Crystal & Symmetry & System & Theory & Remark & Overall reaction energy per removed atom [eV] \\
\hline
fluorinated wurtzite ZnO(10-10), with 11.9 F per nm² & - & reaction Zn* + 2 F* + CH3COOH(g) → Zn vacancy + ZnF(CH3COO)(g) + HF(g) at a top Zn atom (originally bonded to 4 F and 1 O), 1.34 nm² cell & rev-vdW-DF2//r2SCAN+rVV10 & r2SCAN+rVV10 missed its lab check on which materials etch; the surface is metastable, as it has a lower form & 2.08 \\
bulk solid NiCl$_2$ & R-3m & etch reaction NiCl2(s) + CNCH3(g) → NiCl2(CNCH3)(g) & ωB97M-V//r2SCAN+rVV10 & only r2SCAN+rVV10 has a lab check's verdict; another spin state is close in energy & 1.51 \\
bulk solid LaF$_3$ & P-3c1 & etch reaction LaF3(s) + 2 NH3(g) → LaF3(NH3)2(g) & HSE06-D3(BJ)//r2SCAN+rVV10 & only r2SCAN+rVV10 has a lab check's verdict & 2.64 \\
bulk solid Cr$_2$O$_3$ & R-3c & etch reaction 1/2 Cr2O3(s) + 3 Hhfac(g) → Cr(hfac)3(g) + 1.5 H2O(g) & rev-vdW-DF2//r2SCAN+rVV10 & only r2SCAN+rVV10 has a lab check's verdict & -0.66 \\